GGA-PBEsol predicts that manganese gold oxide (MnAuO₃) (space group No. 11) (remark: not the ground state) has a volume of 12.7 Å³/atom.

PET-OMat-S+D3(BJ) (machine-learned potential) gives In₆AsP₅ (space group No. 157) a volume of 26.0 Å³/atom.